Computed values

compound; space group; functional; result
Ti6Zn2C; P-62m; MACE-MPA-0 (machine-learned potential); "elastic constant C44 60.54 GPa; Poisson's ratio (Hill average) 0.308; longitudinal speed of sound in a polycrystal 6.069 km/s; transverse speed of sound in a polycrystal 3.196 km/s; elastic Debye temperature 433.9 K"
PbGeO4; P-421m; PBEsol; "elastic constant C44 62.94 GPa; Poisson's ratio (Hill average) 0.319"
Mo2BGe; P63/mmc; PET-OMat-S (machine-learned potential); "elastic constant C44 149.9 GPa; Poisson's ratio (Hill average) 0.292; longitudinal speed of sound in a polycrystal 6.294 km/s; transverse speed of sound in a polycrystal 3.412 km/s; elastic Debye temperature 473.8 K"
Li2TiI6; R-3; PET-OMAD-S+D3(BJ) (machine-learned potential); "elastic constant C44 12.80 GPa; Poisson's ratio (Hill average) 0.243"
CdFe2SiP; I4mm; MACE-MPA-0 (machine-learned potential); "elastic constant C44 11.42 GPa; Poisson's ratio (Hill average) 0.395"
La2CSe; P63/mmc; PBEsol; "elastic constant C44 47.01 GPa; Poisson's ratio (Hill average) 0.282; longitudinal speed of sound in a polycrystal 4.691 km/s; transverse speed of sound in a polycrystal 2.583 km/s; elastic Debye temperature 296.8 K"
ordered GaTe0.25S0.75; P3m1; rVV10; "elastic constant C44 8.56 GPa; Poisson's ratio (Hill average) 0.273"
KCaI3; R-3; PBEsol; "elastic constant C44 4.94 GPa; highest zone-centre vibration of the computed cell 193.8 cm⁻¹; Poisson's ratio (Hill average) 0.357; longitudinal speed of sound in a polycrystal 2.310 km/s; transverse speed of sound in a polycrystal 1.089 km/s; elastic Debye temperature 103.7 K"
InAl4BSb6; P3m1; SevenNet-0 (machine-learned potential); "elastic constant C44 8.23 GPa; Poisson's ratio (Hill average) 0.384; Vickers hardness (empirical estimate) 1.825 GPa; longitudinal speed of sound in a polycrystal 3.733 km/s; transverse speed of sound in a polycrystal 1.621 km/s; elastic Debye temperature 177.4 K"
AgCu3Pt2; P3m1; EAM (force field); "elastic constant C44 38.35 GPa; Poisson's ratio (Hill average) 0.358; longitudinal speed of sound in a polycrystal 3.808 km/s; transverse speed of sound in a polycrystal 1.792 km/s; elastic Debye temperature 252.4 K"
B5N2P2As; R3m; MACE-MPA-0 (machine-learned potential); "elastic constant C44 109.1 GPa; Poisson's ratio (Hill average) 0.344; Vickers hardness (empirical estimate) 11.77 GPa; longitudinal speed of sound in a polycrystal 9.365 km/s; transverse speed of sound in a polycrystal 4.561 km/s; elastic Debye temperature 715.2 K"
W4Ru; I4/m; PET-OMAD-S (machine-learned potential); "elastic constant C44 130.6 GPa; Poisson's ratio (Hill average) 0.342; longitudinal speed of sound in a polycrystal 4.943 km/s; transverse speed of sound in a polycrystal 2.422 km/s; elastic Debye temperature 326.1 K"
ZrNiAl; P63/mmc; PET-OMat-S (machine-learned potential); "elastic constant C44 59.54 GPa; Poisson's ratio (Hill average) 0.343"
Ni2AuSn; Fm-3m; BEEF-vdW; "elastic constant C44 59.68 GPa; Poisson's ratio (Hill average) 0.409"
ZrVSb; I4/mmm; SevenNet-l3i5 (machine-learned potential); "elastic constant C44 46.55 GPa; Poisson's ratio (Hill average) 0.350; longitudinal speed of sound in a polycrystal 5.250 km/s; transverse speed of sound in a polycrystal 2.521 km/s; elastic Debye temperature 313.4 K"
RhAuSn2; P-3m1; MACE-MPA-0 (machine-learned potential); "elastic constant C44 36.18 GPa; Poisson's ratio (Hill average) 0.370; longitudinal speed of sound in a polycrystal 3.631 km/s; transverse speed of sound in a polycrystal 1.647 km/s; elastic Debye temperature 199.6 K"